| Compound | Space group | expt. | Theory | Energy of formation [eV per atom] |
|---|---|---|---|---|
| La$_2$Si | I4/mmm | - | r²SCAN | -0.48 |
| rutile MnF2 | P42/mnm | formation enthalpy = -803 kJ/mol (298 K) | r²SCAN | -2.89 |
| CdZn$_2$TeSe$_2$ | Cmc2$_1$ | - | r²SCAN+rVV10 | -0.69 |
| PbZr4S8 | R-3m | - | r²SCAN | -1.64 |